Compound & Case & Method & Remark & O K-edge XANES onset shift (same atom, with defect minus without) [eV] & O K-edge XAS centroid shift vs. the same atom in the defect-free structure [eV] \\
\hline
amorphous indium gallium zinc oxide with an atomic ratio of In:Ga:Zn = 10:1:1 & O atom (neighbours In at 2.11 Å (which has 6 O), In at 2.12 Å (6 O), In at 2.14 Å (5 O), In at 2.32 Å (6 O); 3.54 Å from the defect) at an O vacancy (charge +2; the missing O was bonded to 3 In; nearest metals In at 1.9 Å, In at 2.2 Å, In at 2.6 Å, In at 3.5 Å and In at 3.7 Å) & r2SCAN with half a core hole & such values missed their lab check; a learned potential made the glass; the structure isn't a minimum in HSE06; includes a lasting rearrangement of the glass & 0.02 & -0.23 \\
amorphous In-Ga oxide (In:Ga = 3:1) & O atom (neighbours In at 2.04 Å (which has 6 O), In at 2.06 Å (5 O), In at 2.07 Å (3 O); 3.63 Å from the defect) at an O vacancy (charge 0; the missing O was bonded to 4 In; nearest metals In at 1.8 Å, In at 2.2 Å, In at 2.3 Å, In at 2.4 Å and Ga at 3.6 Å) & r2SCAN with half a core hole & such values missed their lab check; a learned potential made the glass & 0.12 & -0.04 \\